Simulation summary

- Te diffusion within the Σ5 symmetric tilt grain boundary with (310) boundary plane and [001] tilt axis in fcc Ag: DFT (r2SCAN) (remark: this method missed its lab check) segregation energy relative to the most stable site in bulk Ag (negative = favourable) -0.64 eV